PET-MAD-S 1.6 (machine-learned potential) run on TiZr2NbN4 (space group P-6m2) finished: formation energy = -1.77 eV per atom
r²SCAN run on ZnHgSeTe (space group R3m) (remark: doubtful: it includes the strain energy of another functional's geometry) finished: formation energy = -0.39 eV per atom